First-principles data

Calculations on Tc3NiP4 in Pm with DFT-r2SCAN yield a density of states at the Fermi level of 0.23 per eV per atom.
Calculations on Y3AgAl3 in C2/m with DFT-r2SCAN yield a density of states at the Fermi level of 0.60 per eV per atom.
Calculations on Ti5Ga2Si2 (titanium gallium silicide) in Cmce with DFT-r2SCAN yield a density of states at the Fermi level of 0.71 per eV per atom.
Calculations on W2Fe5AlB2 (tungsten iron aluminum boride) in P4/mbm with DFT-r2SCAN yield a density of states at the Fermi level of 0.34 per eV per atom.
With DFT-r2SCAN, we obtain for intermetallic SrRhPdSn2 in I-4m2 a density of states at the Fermi level of 0.59 per eV per atom.
With DFT-r2SCAN, we obtain for intermetallic AgZn2 in Fd-3m a density of states at the Fermi level of 0.18 per eV per atom.
Calculations on Mg2In5 in I4/mmm with DFT-r2SCAN yield a density of states at the Fermi level of 0.29 per eV per atom.
Calculations on NiVO4 in C2/m with r2SCAN+U yield a density of states at the Fermi level of 0.17 per eV per atom.
With DFT-r2SCAN, we obtain for intermetallic Ca5Zn4In in P4/mmm a density of states at the Fermi level of 0.59 per eV per atom.
With DFT-r2SCAN, we obtain for intermetallic Hf2Zr3Fe2 in C2/m a density of states at the Fermi level of 1.01 per eV per atom.
With DFT-r2SCAN, we obtain for intermetallic NbMn4Pt in F-43m a density of states at the Fermi level of 0.84 per eV per atom.
Calculations on intermetallic Ca3PdZn2 in Pnma with DFT-r2SCAN yield a density of states at the Fermi level of 0.64 per eV per atom.
With DFT-r2SCAN, we obtain for Ni2RhGe (nickel rhodium germanide) in P4/mmm a density of states at the Fermi level of 0.51 per eV per atom.
Calculations on intermetallic SrCa2LaCu in P4/mmm with DFT-r2SCAN yield a density of states at the Fermi level of 1.15 per eV per atom.
With DFT-r2SCAN, we obtain for intermetallic CoNi5Pt6 in Cmmm a density of states at the Fermi level of 0.89 per eV per atom.
Calculations on Ni8Ir2Ge (nickel iridium germanide) in C2/m with DFT-r2SCAN yield a density of states at the Fermi level of 1.09 per eV per atom.